DFT-r2SCAN run on am-InGaZnO₄, Ga atom (bonded to 5 O; 3.90 Å from the defect) at an O vacancy (charge 0; the missing O was bonded to 2 Ga and 1 Zn; nearest metals Ga at 1.4 Å, Ga at 1.5 Å, Zn at 2.8 Å, In at 2.9 Å and In at 3.4 Å) (remark: not checked against measurements; a learned potential made the glass; includes a lasting rearrangement of the glass; with the core hole its sign may differ) finished: ΔE_B(Ga 1s, initial state) with respect to the pristine-film Ga average = -0.01 eV, change in the atom's initial-state Ga 1s binding energy on introducing the defect = -0.06 eV